First-principles data

compound, space group, method, strength of the strongest infrared line [km/mol per formula unit], strength per volume of all the infrared lines [km/mol per Å³], share of the strongest infrared line in the strength of all [%], "highest vibration at Γ, without the longitudinal shift [cm⁻¹]"
Cs2Sn2S5, C2, r2SCAN+rVV10, 452, 7.80, 21, 401